Computed values

With PBE+D3(BJ), we obtain for W3MoSe8 [P-6m2] (-2% biaxial strain in the (0001) plane) a unit-cell parameter a of 3.214 Å, a unit cell dimension c of 25.75 Å, a mass density of 9.217 g/cm3, an average nearest-neighbor distance of 2.523 Å, a distance from molybdenum to the closest atom in its first coordination shell of 2.516 Å and a longest Mo–neighbour distance in the first coordination sphere of 2.516 Å. Calculations on InGaPAs [R3m] (-0.75% biaxial strain in the (0001) plane) with DFT-PBE yield a unit-cell parameter a of 4.110 Å, a unit cell dimension c of 20.35 Å, a mass density of 4.860 g/cm3, an average nearest-neighbor distance of 2.454 Å, a distance from phosphorus to the closest atom in its first coordination shell of 2.380 Å and a longest P–neighbour distance in the first coordination sphere of 2.544 Å.